1,3-dimethylimidazol-2-ylidene adsorbed on bare TiN(100), coverage 0.86 per nm², intact
functional: rev-vdW-DF2
shortest adsorbate–surface C–Ti distance: 2.32 Å

SiFCH3(ads) on Ti5Si3(0001) with Si/Ti termination
functional: rev-vdW-DF2
remark: the program warned about an electronic state
shortest C-Ti distance (adsorbate C, surface Ti): 2.63 Å
shortest H-Ti distance (adsorbate H, surface Ti): 2.13 Å
shortest Si-Ti distance (adsorbate Si, surface Ti): 2.43 Å
shortest F-Ti distance (adsorbate F, surface Ti): 2.09 Å
largest C-H bond length inside the adsorbate: 1.13 Å
d(C–Si) in the adsorbate: 1.91 Å